Simulation summary

r2SCAN+rVV10 run on LaRu₄Bi₁₂ [Im3̄, No. 204] finished: shear modulus G = 40.5 GPa, modulus of elasticity = 105 GPa, Poisson's ratio σ = 0.30, calculated density = 11.2 g/cm³, B = 87.8 GPa, A^U = 0.78
r2SCAN+U run on Bi5Fe2O12 [C2/m] finished: shear modulus G = 47.3 GPa, modulus of elasticity = 127 GPa, Poisson's ratio σ = 0.34, calculated density = 8.66 g/cm³, B = 132 GPa, A^U = 0.31